{"formula": "Mo2Zr2S5Te3", "sg": "P3m1", "case": "on the lattice of Mo2W2S5Te3", "xc": "HSE06", "DOS within ~0.4 eV of E_F [states/eV per atom]": 0.237, "spin polarization near the Fermi level [%]": 23.52, "maximum local spin moment [Bohr magnetons]": 0.359}
{"formula": "RhCo3Ni2Ga6", "sg": "#139", "xc": "PBEsol", "DOS within ~0.4 eV of E_F [states/eV per atom]": 0.581, "spin polarization near the Fermi level [%]": -4.78, "maximum local spin moment [Bohr magnetons]": 0.508}
{"formula": "FeRh2S4", "sg": "#2", "case": "in the unit cell of FeRh2Se4", "xc": "PBEsol", "DOS within ~0.4 eV of E_F [states/eV per atom]": 0.579, "maximum local spin moment [Bohr magnetons]": 2.953}
{"formula": "Ca4Co3Ir3Pb2", "sg": "R-3m", "case": "+3% biaxial strain in the (0001) plane, other dimensions held", "xc": "r2SCAN", "DOS within ~0.4 eV of E_F [states/eV per atom]": 0.678, "spin polarization near the Fermi level [%]": -19.16, "maximum local spin moment [Bohr magnetons]": 1.917, "E_strain [meV per atom]": 20.50, "mean in-plane stress (negative in compression) [GPa]": 5.274}
{"formula": "ordered VPtSe2.5Te1.5", "sg": "#156", "xc": "OFR2", "remark": "doubtful: the average over energy may be far from the value at the Fermi level itself, and can even change the other way", "DOS within ~0.4 eV of E_F [states/eV per atom]": 0.563}
{"formula": "Mn2Au5Si", "sg": "#55", "xc": "MS0", "DOS within ~0.4 eV of E_F [states/eV per atom]": 0.376, "spin polarization near the Fermi level [%]": -23.85, "maximum local spin moment [Bohr magnetons]": 4.284}
{"formula": "Nb4TiC3", "sg": "#194", "case": "external pressure of 16 GPa", "xc": "LAK", "DOS within ~0.4 eV of E_F [states/eV per atom]": 0.593}
{"formula": "NbSeTe", "sg": "#1", "xc": "r²SCAN+D3(BJ)", "DOS within ~0.4 eV of E_F [states/eV per atom]": 0.562}
{"formula": "Fe10InSn", "sg": "#12", "xc": "WC", "DOS within ~0.4 eV of E_F [states/eV per atom]": 0.871, "spin polarization near the Fermi level [%]": -24.49, "maximum local spin moment [Bohr magnetons]": 2.564}
{"formula": "In4Al2N5As", "sg": "#156", "xc": "vdW-DF3-opt2", "DOS within ~0.4 eV of E_F [states/eV per atom]": 0.198}
{"formula": "NiIn5", "sg": "#140", "case": "ε_biax = -0.75% in the (001) plane", "xc": "LDA", "DOS within ~0.4 eV of E_F [states/eV per atom]": 0.366}
{"formula": "Sr2PtAuGa12", "sg": "I4/mmm", "xc": "r²SCAN+SOC", "DOS within ~0.4 eV of E_F [states/eV per atom]": 0.269}
{"formula": "Ca3LaRh4Sn8", "sg": "#8", "case": "external pressure of 2 GPa", "xc": "r2SCAN", "DOS within ~0.4 eV of E_F [states/eV per atom]": 0.370}
{"formula": "Sc5Al3", "sg": "#140", "xc": "r2SCAN", "DOS within ~0.4 eV of E_F [states/eV per atom]": 0.920}
{"formula": "Ni9Cd3CN2", "sg": "P-3m1", "xc": "r2SCAN", "DOS within ~0.4 eV of E_F [states/eV per atom]": 0.701}
{"formula": "PdPt3Se8", "sg": "R-3", "case": "+0.8% biaxial strain in the (0001) plane", "xc": "v2-sregTM", "DOS within ~0.4 eV of E_F [states/eV per atom]": 0.638}
{"formula": "Ca4Cu8PbGeAs6", "sg": "#121", "xc": "OFR2", "DOS within ~0.4 eV of E_F [states/eV per atom]": 0.278}
{"formula": "Co2Ni3Si10", "sg": "#71", "xc": "PBEsol", "DOS within ~0.4 eV of E_F [states/eV per atom]": 0.178}
{"formula": "HfTaNb2S8", "sg": "#12", "case": "ε_biax = +3% in the (100) plane", "xc": "r²SCAN+D3(BJ)", "DOS within ~0.4 eV of E_F [states/eV per atom]": 0.419, "E_strain [meV per atom]": 21.11, "mean in-plane stress (negative in compression) [GPa]": 5.229}
{"formula": "WV3S2Se6", "sg": "#156", "xc": "r²SCAN+rVV10", "DOS within ~0.4 eV of E_F [states/eV per atom]": 0.252, "spin polarization near the Fermi level [%]": -22.67, "maximum local spin moment [Bohr magnetons]": 1.096}
{"formula": "Au9InSn2", "sg": "#187", "xc": "WC", "DOS within ~0.4 eV of E_F [states/eV per atom]": 0.322}
{"formula": "MnNi3Ga2", "sg": "P-3m1", "case": "spins parallel", "xc": "r2SCAN", "DOS within ~0.4 eV of E_F [states/eV per atom]": 0.561, "spin polarization near the Fermi level [%]": -25.34, "maximum local spin moment [Bohr magnetons]": 3.787}
{"formula": "C18H8N4Se2", "sg": "C2/m", "case": "at 1 GPa", "xc": "r²SCAN+D3(BJ)", "DOS within ~0.4 eV of E_F [states/eV per atom]": 0.122}
{"formula": "U4B3C5", "sg": "#25", "case": "uniaxial strain ∥ [100]: +3.6%", "xc": "PBEsol", "DOS within ~0.4 eV of E_F [states/eV per atom]": 1.183, "E_strain [meV per atom]": 10.56, "uniaxial stress (tension positive) [GPa]": 7.622}
{"formula": "Fe2S3N", "sg": "#12", "case": "C2/m configuration, 50% heteroatomic pairs", "xc": "PBEsol", "DOS within ~0.4 eV of E_F [states/eV per atom]": 0.388, "energy relative to the Pm ordering [meV per atom]": -30.52}
{"formula": "NbMnAl", "sg": "#194", "case": "FM", "xc": "PBEsol", "DOS within ~0.4 eV of E_F [states/eV per atom]": 0.750, "spin polarization near the Fermi level [%]": -24.68, "maximum local spin moment [Bohr magnetons]": 2.289}
{"formula": "NiSi2", "sg": "Pnnm", "xc": "N12", "DOS within ~0.4 eV of E_F [states/eV per atom]": 0.294}
{"formula": "Zr4ZnCdS", "sg": "P-1", "xc": "r2SCAN", "DOS within ~0.4 eV of E_F [states/eV per atom]": 0.817}
{"formula": "B5AlP5As", "sg": "#156", "case": "uniaxial strain ∥ [11-20]: +3%", "xc": "LDA", "DOS within ~0.4 eV of E_F [states/eV per atom]": 0.060}
{"formula": "MoNi9As2", "sg": "#123", "case": "+3.6% biaxial strain parallel to (110), zero out-of-plane strain", "xc": "PBEsol", "DOS within ~0.4 eV of E_F [states/eV per atom]": 1.090, "E_strain [meV per atom]": 38.04, "mean in-plane stress (negative in compression) [GPa]": 13.84}
{"formula": "HfCoSi", "sg": "#62", "case": "ε_biax = -2% in the (010) plane", "xc": "rMS-RPBEl", "DOS within ~0.4 eV of E_F [states/eV per atom]": 0.668}
{"formula": "Au4In3Sn3", "sg": "P2/c", "xc": "LDA", "DOS within ~0.4 eV of E_F [states/eV per atom]": 0.396}